Computed values

Ti₂Au₆In [C2/m] by DFT-r2SCAN => mean Bader basin volume (Ti) 10.2 Å³, mean Bader basin volume (Au) 20.4 Å³, mean Bader basin volume (In) 15.1 Å³